DFT results

Pb2KRbSb2 (#156) / rev-vdW-DF2 (remark: doubtful: it includes the strain energy of another functional's geometry) / ΔE_f -0.3 eV atom⁻¹
BiIn (#129), -3.6% biaxial strain parallel to (100), zero out-of-plane strain / MS0 / mean in-plane stress (negative in compression) -3.609 GPa
Ir6Ti2B (#225) / LDA (remark: doubtful: it includes the strain energy of another functional's geometry) / ΔE_f -0.7 eV atom⁻¹
In5C3As (P63mc) / HSE06 / electronic DOS in a window of about ±0.4 eV centered on the Fermi energy 0.071 states/eV per atom
PtAgKF6 (#149), under biaxial strain of -1% in the (0001) plane / PET-OMat-S (machine-learned potential) / average volume per atom 19 Å^3/atom
C10H4Cl2N4Te4 (P21/c) / rVV10 / average volume per atom 16 Å^3/atom
NiIn2Co5 (#160), +2% biaxial strain parallel to (10-10), zero out-of-plane strain / PBEsol / avg. NN distance r_NN 2.513 Å / shortest Co–X distance (X in the first shell) 2.420 Å / longest Co bond length in the first coordination shell 2.797 Å
Ga6InP4Sb3 (#8) / PET-OMat-S (machine-learned potential) / polycrystalline shear modulus in the Voigt-Reuss-Hill approximation 33.23 GPa / Young's modulus E in the Hill approximation 82.94 GPa / Hill-averaged Poisson ratio 0.248 / empirical Vickers hardness estimate 5.018 GPa / longitudinal acoustic velocity (polycrystalline average) 4.539 km s⁻¹ / polycrystalline shear wave velocity 2.628 km s⁻¹